{"formula": "ordered Ge₀.₂₅Si₀.₇₅", "sg": "P4̄m2, tetragonal", "case": "lithium substituting for silicon (Li_Si), ordered alloy, Wyckoff position 2g with 2 Si and 2 Ge neighbors at an average distance of 2.38 Å", "xc": "HSE06", "d_min(Li–Si), q = +1 [Å]": 2.49, "distance of the Li atom from the lattice site, charge +1 [Å]": 0.46, "d_min(Li–Si), q = 0 [Å]": 2.36, "distance of the Li atom from the lattice site, charge 0 [Å]": 0.46, "d_min(Li–Si), q = -1 [Å]": 2.34, "distance of the Li atom from the lattice site, charge -1 [Å]": 0.31}
{"formula": "zinc-blende Ge₀.₅Si₀.₅", "case": "lithium substituting for germanium (Li_Ge)", "xc": "DD-RSH-CAM", "d_min(Li–Si), q = +1 [Å]": 2.40, "distance of the Li atom from the lattice site, charge +1 [Å]": 0.91, "d_min(Li–Ge), q = -1 [Å]": 2.52, "distance of the Li atom from the lattice site, charge -1 [Å]": 2.24, "d_min(Li–Ge), q = -2 [Å]": 2.53, "distance of the Li atom from the lattice site, charge -2 [Å]": 2.22}